{"compound": "Sr4Cd2BiSb3", "space_group": "Cm", "method": "MACE-MPA-0 (machine-learned potential)", "atomic volume [A^3/atom]": 34}